| Compound | System | Functional | Nearest nonbonded approach of adsorbate N to surface Mg [Å] |
|---|---|---|---|
| atomic N adsorbed on fluorinated MgO(111), with 13.1 bridging F per nm² | at an adsorbate coverage of 1.09 per square nanometre | r²SCAN+rVV10 | 3.57 |